polar orthorhombic (Pca21) Hf0.5Zr0.5O2 with Sn on 6.25% of the cation sites, (001) film at 0% biaxial strain, one quasi-random Hf15Zr15Sn2O64 cell by r2SCAN+rVV10 => mean Born effective charge of Sn 4.58 e, mean Born effective charge of Hf 5.23 e, mean Born effective charge of Zr 5.32 e, mean Born effective charge of O -2.62 e